DFT results

Calculations on BrLiO3S (#12) with r2SCAN+rVV10 yield a nearest neighbours (S–O) of 1.44 Å, a nearest neighbours (Li–O) of 1.90 Å and a nearest neighbours (S–Br) of 2.22 Å.